{"formula": "Ba1 Cu2 Ga5", "sg": "Immm", "xc": "r2SCAN", "Debye characteristic temperature from elastic data [K]": 300.9}
{"formula": "ordered Sc0.25Ga0.25In0.25Al0.25N", "sg": "Pm", "xc": "PBEsol", "Debye characteristic temperature from elastic data [K]": 515.3}